gaseous MgCp2(PMe3) | PBE0-D3(BJ) | shortest Mg-C distance, centre to ligand: 2.368 Å | upper end of the range of central Mg to ligand C distances: 2.495 Å | Mg-P bond length (central atom to ligand): 2.651 Å | intrinsic atomic orbital (IAO) charge of the central Mg atom: 1.69 e | net Bader charge on the Mg center: 1.71 e
gaseous MgCp2(NHMe2) | PBE0-D3(BJ) | shortest Mg-C distance, centre to ligand: 2.313 Å | upper end of the range of central Mg to ligand C distances: 3.341 Å | Mg-N bond length (central atom to ligand): 2.131 Å | intrinsic atomic orbital (IAO) charge of the central Mg atom: 1.68 e | net Bader charge on the Mg center: 1.69 e